First-principles data

[PET-MAD-S 1.6 (machine-learned potential)] HfTiN (Cmmm), neutral N vacancy (next to 4 Hf and 2 Ti), 24-atom cell, from the pure elements: defect formation energy = 4.30 eV
[LDA] InScZnO₄ (R3m), neutral oxygen vacancy (V_O) (next to 3 In and 1 Zn), 28-atom supercell, referenced to the pure elements: defect formation energy = 4.69 eV
[MACE-MPA-0 (machine-learned potential)] MoP (P3m1), neutral Mo-on-P antisite, under +2.4% of biaxial strain in the (0001) plane, 36-atom cell, P-rich: defect formation energy = 4.77 eV
[PBE+D3(BJ)] WMo₃S₈ (Pmm2), neutral sulfur vacancy (V_S) (site 2 of 4), 24-atom supercell, referenced to the pure elements: defect formation energy = 3.32 eV
[r2SCAN] CoNi3Si8 (Cmmm), neutral Si interstitial, 24-atom cell, from the pure elements: defect formation energy = 5.17 eV
[PW91] Ga₃AlPAs₃ (Amm2), neutral arsenic self-interstitial (Asᵢ), 32-atom supercell, referenced to the pure elements (remark: doubtful: it includes the strain energy of another functional's geometry): defect formation energy = 3.35 eV
[LDA] wurtzite AlN (P6₃mc), neutral interstitial oxygen (Oᵢ), N-rich environment, 36 atoms per supercell (remark: doubtful: it includes the strain energy of another functional's geometry): defect formation energy = 0.45 eV
[PBE+D3(BJ)] Sb₄SSe₂Te₃, neutral antimony vacancy (V_Sb) (next to 2 S, 3 Se and 1 Te) in a sheet, 20-atom supercell, referenced to the pure elements (remark: doubtful: it includes the strain energy of another functional's geometry): defect formation energy = 2.01 eV